Benchmark for Li2CrO4 (R-3)

Formation energy. Calculations give -2.08 eV/atom with r2SCAN+U and -2.142 eV/atom with DFT-r2SCAN. In the lab it is -331.9 kcal/mol, or -2.056 eV/atom (formation enthalpy, 298 K).

Lattice constant c. Calculations give 9.334 Å with DFT-HSE06. Measurements give 9.405 Å (phenacite structure, X-ray diffraction).